Computed values

1. Hg₂S₂Se₂Ti (Fmm2): PET-OMat-S (machine-learned potential) volume per atom 28.4 Å³ per atom
2. Ag₂BaCaSn₂ (Imm2), (100)-plane biaxial strain: -0.75%: r²SCAN volume per atom 27.3 Å³ per atom